At the GGA-PBEsol level, BiSnTe3 (space group No. 11) shows a reflectance at 589 nm of 59.33 %, a refractive index at 589 nm of 5.230, an extinction coefficient at 589 nm of 3.553, a refractive index at 193 nm of 0.793 and an extinction coefficient at 193 nm of 1.895.